DD-PBE0 on HSE06 geometries gives Al on Zr's site next to a vacancy of O in monoclinic ZrO2 (space group P21/c) (charge +2, spin 1/2, on the O site with 3 Zr at a mean 2.09 Å, about C1 symmetry, nucleus: O with 1 Al at 1.86 Å and 1 Zr at 2.15 Å, with the most spin) a ¹⁷O hyperfine coupling (A_xx + A_yy + A_zz)/3 of -47.6 MHz, a ¹⁷O dipolar hyperfine coupling T (A∥ = a_iso + 2T) of -122 MHz, a quadrupolar coupling constant χ of oxygen-17 of -12.3 MHz and a Voronoi spin population of the atom of 0.797 electrons. HSE predicts that a lutetium substitutional on hafnium complexed with a titanium substitutional on hafnium in monoclinic hafnium(IV) oxide (charge +1, spin 1, about C1 symmetry, nucleus: O with 2 Hf at 2.00 to 2.13 Å and 1 Lu at 2.14 Å, 5.24 Å from the atom with the most spin) has a ¹⁷O hyperfine coupling (A_xx + A_yy + A_zz)/3 of -4.78 MHz, a ¹⁷O dipolar hyperfine coupling T (A∥ = a_iso + 2T) of -4.01 MHz, a quadrupolar coupling constant χ of oxygen-17 of -1.19 MHz, an asymmetry parameter of the electric-field-gradient (EFG) tensor of 0.22, a Voronoi spin population of the atom of 0.046 electrons and a net s-electron spin within the atom's projector augmented-wave sphere of 0.002 electrons. HSE predicts that a gallium substitutional on silicon complexed with a sulfur substitutional on oxygen in α-quartz silicon(IV) oxide (charge +2, spin 1/2, about C1 symmetry, nucleus: O with 1 S at 1.58 Å and 1 Si at 1.74 Å, 1.58 Å from the atom with the most spin) has a ¹⁷O hyperfine coupling (A_xx + A_yy + A_zz)/3 of -21.3 MHz, a ¹⁷O dipolar hyperfine coupling T (A∥ = a_iso + 2T) of -31.1 MHz, a quadrupolar coupling constant χ of oxygen-17 of -9.86 MHz, an asymmetry parameter of the electric-field-gradient (EFG) tensor of 0.15, a Voronoi spin population of the atom of 0.170 electrons and a net s-electron spin within the atom's projector augmented-wave sphere of 0.004 electrons. DD-PBE0 on HSE06 geometries gives a zinc substitutional on aluminum complexed with a zinc substitutional on aluminum in sapphire (aluminum(III) oxide) (charge +1, spin 3/2, about C1 symmetry, nucleus: O with 3 Al at 1.88 to 2.01 Å and 1 Zn at 2.08 Å, 2.78 Å from the atom with the most spin) (remark: the ground state is unsure) a ¹⁷O hyperfine coupling (A_xx + A_yy + A_zz)/3 of -13.7 MHz, a ¹⁷O dipolar hyperfine coupling T (A∥ = a_iso + 2T) of -19.8 MHz, a quadrupolar coupling constant χ of oxygen-17 of -6.31 MHz and a Voronoi spin population of the atom of 0.358 electrons. PBEsol on HSE06 geometries gives an oxygen substitutional on arsenic complexed with a tellurium substitutional on arsenic in gallium monoarsenide (charge +1, spin 1/2, about C1 symmetry, nucleus: O with 3 Ga at 1.97 to 2.02 Å, part of the defect, 3.04 Å from the atom with the most spin) (remark: this charge is never the stable one) a ¹⁷O hyperfine coupling (A_xx + A_yy + A_zz)/3 of -156 MHz, a ¹⁷O dipolar hyperfine coupling T (A∥ = a_iso + 2T) of -4.83 MHz, a quadrupolar coupling constant χ of oxygen-17 of 6.30 MHz and a Voronoi spin population of the atom of 0.083 electrons. PBEsol on HSE06 geometries gives N on O's site next to P on Si's site in HfSiO4 (space group I41/amd) (charge -1, spin 1/2, about C1 symmetry, nucleus: O with 1 Si at 1.61 Å and 2 Hf at 2.18 to 2.19 Å, 2.19 Å from the atom with the most spin, the higher in isotropic coupling's size of 2 such) (remark: this charge is never the stable one; not a gapped ground state in this method) a ¹⁷O hyperfine coupling (A_xx + A_yy + A_zz)/3 of 5.73 MHz, a ¹⁷O dipolar hyperfine coupling T (A∥ = a_iso + 2T) of -0.67 MHz and a Voronoi spin population of the atom of 0.028 electrons. PBEsol on HSE06 geometries predicts that a germanium substitutional on gallium complexed with an oxygen self-interstitial in monoclinic gallium sesquioxide (charge 0, spin 1/2, on the Ga site with 4 O at a mean 1.84 Å, about C1 symmetry, nucleus: O with 1 Ge at 1.88 Å, 1 Ga at 1.99 Å and 1 O at 2.00 Å, part of the defect and with the most spin) (remark: this charge is never the stable one) has a ¹⁷O hyperfine coupling (A_xx + A_yy + A_zz)/3 of -84.0 MHz, a ¹⁷O dipolar hyperfine coupling T (A∥ = a_iso + 2T) of -85.1 MHz, a quadrupolar coupling constant χ of oxygen-17 of -7.97 MHz and a Voronoi spin population of the atom of 0.535 electrons. HSE gives N on O's site next to Y on Ge's site in alpha-quartz GeO2 (space group P3121) (charge +1, spin 1/2, about C1 symmetry, nucleus: O with 1 Ge at 1.70 Å and 1 Y at 2.05 Å, 3.3 Å from the atom with the most spin) (remark: a lower, rearranged state exists) a ¹⁷O hyperfine coupling (A_xx + A_yy + A_zz)/3 of -0.84 MHz, a ¹⁷O dipolar hyperfine coupling T (A∥ = a_iso + 2T) of -1.60 MHz, a quadrupolar coupling constant χ of oxygen-17 of -5.90 MHz, an asymmetry parameter of the electric-field-gradient (EFG) tensor of 0.07, a Voronoi spin population of the atom of 0.009 electrons and a p-orbital spin population in the atom's PAW sphere of 0.007 electrons. r2SCAN on HSE06 geometries gives an aluminum substitutional on titanium complexed with a hydrogen interstitial in rutile titanium(IV) oxide (space group P42/mnm, tetragonal) (charge -1, spin 1/2, about C1 symmetry, nucleus: O with 3 Ti at 1.87 to 2.03 Å, 2.03 Å from the atom with the most spin, the higher in isotropic coupling's size of 2 such) (remark: in a test radical the isotropic part was over 25% off the all-electron value) a ¹⁷O hyperfine coupling (A_xx + A_yy + A_zz)/3 of 3.60 MHz and a ¹⁷O dipolar hyperfine coupling T (A∥ = a_iso + 2T) of -1.88 MHz. r2SCAN on HSE06 geometries gives a boron substitutional on magnesium complexed with a hydrogen interstitial in magnesium monoxide (charge +1, spin 1/2, about Cs symmetry, nucleus: O with 1 H at 1.15 Å and 5 Mg at 2.12 to 2.14 Å, 2.62 Å from the atom with the most spin) (remark: this charge is never the stable one; in a test radical the isotropic part was over 25% off the all-electron value) a ¹⁷O hyperfine coupling (A_xx + A_yy + A_zz)/3 of -140 MHz and a ¹⁷O dipolar hyperfine coupling T (A∥ = a_iso + 2T) of -26.0 MHz. HSE gives an yttrium substitutional on zirconium complexed with a hydrogen interstitial in zircon (ZrSiO4) (charge -1, spin 1/2, about C1 symmetry, nucleus: O with 1 H at 0.98 Å, 1 Si at 1.68 Å, 1 Zr at 2.33 Å and 1 Y at 2.50 Å, 2.33 Å from the atom with the most spin) (remark: this charge is never the stable one) a ¹⁷O hyperfine coupling (A_xx + A_yy + A_zz)/3 of 5.84 MHz, a ¹⁷O dipolar hyperfine coupling T (A∥ = a_iso + 2T) of -0.88 MHz, a quadrupolar coupling constant χ of oxygen-17 of -6.28 MHz, an asymmetry parameter of the electric-field-gradient (EFG) tensor of 0.87, a Voronoi spin population of the atom of 0.026 electrons and a net s-electron spin within the atom's projector augmented-wave sphere of -0.001 electrons. DD-PBE0 on HSE06 geometries predicts that Cl on O's site in cubic Y2O3 (space group Ia-3) (charge 0, spin 1/2, about C1 symmetry, nucleus: O with 4 Y at 2.23 to 2.29 Å, 3.87 Å from the atom with the most spin) has a ¹⁷O hyperfine coupling (A_xx + A_yy + A_zz)/3 of -13.8 MHz, a ¹⁷O dipolar hyperfine coupling T (A∥ = a_iso + 2T) of -2.65 MHz, a quadrupolar coupling constant χ of oxygen-17 of -0.59 MHz and a Voronoi spin population of the atom of 0.050 electrons. DD-PBE0 on HSE06 geometries predicts that Sc on Hf's site next to Y on Zr's site in HfZrO4 (space group Pc) (polar orthorhombic phase, Hf and Zr in alternate (001) planes, charge -1, spin 1/2, about C1 symmetry, nucleus: O with 1 Sc at 2.12 Å, 1 Hf at 2.17 Å and 1 Y at 2.37 Å, with the most spin) (remark: this charge is never the stable one) has a ¹⁷O hyperfine coupling (A_xx + A_yy + A_zz)/3 of -42.3 MHz, a ¹⁷O dipolar hyperfine coupling T (A∥ = a_iso + 2T) of -113 MHz, a quadrupolar coupling constant χ of oxygen-17 of -13.1 MHz and a Voronoi spin population of the atom of 0.750 electrons. HSE predicts that Mn on Ti's site in tetragonal SrTiO3 (space group I4/mcm) (charge 0, spin 3/2, about C1 symmetry, nucleus: O with 1 Mn at 1.86 Å, 1 Ti at 2.07 Å and 4 Sr at 2.68 to 2.76 Å, 1.86 Å from the atom with the most spin, mean of 2 alike) (remark: some of the distortion may be the host's own; its structure isn't quite that of the measured centre) has a ¹⁷O hyperfine coupling (A_xx + A_yy + A_zz)/3 of 0.07 MHz, a ¹⁷O dipolar hyperfine coupling T (A∥ = a_iso + 2T) of 4.47 MHz, a quadrupolar coupling constant χ of oxygen-17 of -5.29 MHz, an asymmetry parameter of the electric-field-gradient (EFG) tensor of 0.01, a Voronoi spin population of the atom of 0.023 electrons and a p-orbital spin population in the atom's PAW sphere of 0.007 electrons.